Simulation summary

r2SCAN-D4//PBE0-D3(BJ) gives the gas-phase reaction NbCp(CO)4 → Nb(CO)4 + Cp (remark: not checked against measurements) a reaction enthalpy Δ_rH at T = 298 K of 436.9 kJ mol⁻¹.
r2SCAN+rVV10 predicts that Ir_2/SiO2(101) (α-cristobalite, 4.9 NH2 nm⁻²) (lowest-energy 3D or upright configuration) (remark: the surface is metastable, as it has a lower form) has a minimum Ir-Ir interatomic distance in the cluster of 2.28 Å, a shortest interatomic distance to N in the surface of 2.09 Å, a total Bader charge of the cluster of -0.24 e, a net spin magnetization of the cluster by Hirshfeld partitioning of 1.9 μ_B and an E_adh (vs. isolated cluster at its as-adsorbed geometry, positive if bound) of 2.49 eV.